DFT results

InGaZnO4 in a low-density amorphous state at 5.53 g/cm³, Ga atom (bonded to 5 O; 2.62 Å from the defect) at interstitial H (charge -1; as H on metal; nearest metals Ga at 1.6 Å, Zn at 2.0 Å, Ga at 2.6 Å, Zn at 3.1 Å and In at 3.2 Å) by LAK on r2SCAN geometries (remark: such values missed their lab check; a learned potential made the glass; usually not the lowest form at this charge) → ⁷¹Ga quadrupolar coupling constant C_Q 19.8 MHz
α-cristobalite SiO2(101) with 4.9 F per nm², etch step (*O)3SiF + ClF3(g) → (*O)2SiF2 + *OClF2 (ClF3 breaking the Si-O back bond), 1.63 nm² cell by r2SCAN+rVV10 → ΔZPE‡ (relative to the adsorbed state) 0.00 eV, ZPE correction to the transition-state energy relative to the separated reactants 0.02 eV, zero-point energy correction to the adsorption energy prior to reaction 0.02 eV